{"formula": "ZrCoZnIn", "sg": "F-43m", "xc": "r2SCAN", "N(EF) [per eV per atom]": 0.26}
{"formula": "Ba₇SbS₅", "sg": "Cmcm, No. 63", "xc": "r2SCAN+rVV10", "N(EF) [per eV per atom]": 0.18}
{"formula": "Hf₂FeAl₃", "sg": "R3̄m, No. 166", "xc": "r2SCAN", "N(EF) [per eV per atom]": 0.65}
{"formula": "Zr₄Si₃Sb₅", "sg": "P4̄m2, No. 115", "xc": "r2SCAN", "N(EF) [per eV per atom]": 0.29}
{"formula": "Ba₂MgIn₄Sn₃", "sg": "P4̄m2, No. 115", "xc": "r2SCAN", "N(EF) [per eV per atom]": 0.36}
{"formula": "CuSbAs₂", "sg": "I4̄2d, No. 122", "xc": "r2SCAN+rVV10", "N(EF) [per eV per atom]": 0.089}
{"formula": "Mg₅Pt₆Sb", "sg": "Immm, No. 71", "xc": "r2SCAN", "N(EF) [per eV per atom]": 0.25}
{"formula": "Y₃Mg₃Rh₂Ga", "sg": "P6̄2m, No. 189", "xc": "r2SCAN", "N(EF) [per eV per atom]": 0.56}